Simulation summary

- zinc-blende gallium monoarsenide, platinum dopant on a gallium site (PtGa): HSE06 distance from the Pt atom to its nearest neighbour, As (charge -2) 2.40 Å, displacement of the Pt atom from the lattice site (charge -2) 0.08 Å